At the r²SCAN+rVV10 level, TlCaI3 in Pnma shows a volume of 38.7 Å³ per atom. According to DFT (PBE), antiperovskite Sr$_{3}$SnO has a net moment of 0.00 μB per atom. According to hybrid DFT (HSE06), Tb3CuSnS7 in P63 (remark: 4f levels left out) has a calculated band gap of 2.56 eV. According to r²SCAN+rVV10, a (111)-oriented surface of LiPtAl$_{2}$ in Fm$\bar{3}$m, No. 225 has a surface energy of 1.46 J/m². According to the study of a defect (r²SCAN, against HSE06's band edges), Be on Al's site in Al2H3F3 in R32 has a defect's formation energy in mid-gap, under the growth that favours it of 1.37 eV. According to DFT (r2SCAN), a (31$\bar{1}$)-oriented surface of Pt$_{5}$Si$_{2}$ in C2/c, No. 15 has a work function of 5.31 eV. According to DFT (r2SCAN), the (001) surface of ZrIr4Pt2Al3 in P4/mmm has a surface energy of 2.38 J/m². According to hybrid DFT (HSE06), K2PtS2 in Immm has a calculated band gap of 2.38 eV. According to optB86b-vdW, Y$_{2}$GaI$_{2}$ in R$\bar{3}$m, No. 166 has a volume of 31.6 Å³ per atom. At the DFT (r2SCAN) level, SrMg$_{2}$Bi$_{2}$ in P$\bar{3}$m1, No. 164 shows a density of 5.74 g/cm³, an energy above competing phases of -107 meV/atom and a cohesive energy of 2.72 eV/atom. According to DFT (r2SCAN), Rb$_{2}$Pb(SeO$_{3}$)$_{2}$ in R$\bar{3}$m, No. 166 has a calculated band gap of 3.57 eV. At the DFT (r2SCAN) level, the (010) surface of Ca2CeO4 in Pbam shows a surface energy of 0.92 J/m².